When an oxygen interstitial in VSi2 [No. 180] (alternative low-energy configuration, O coordinated to 2 Si and 2 V, 1.66 Å from the closest Si site of the defect-free lattice) is calculated with r²SCAN, the minimum O-Si distance is 1.77 Å and the minimum O-V distance is 1.96 Å.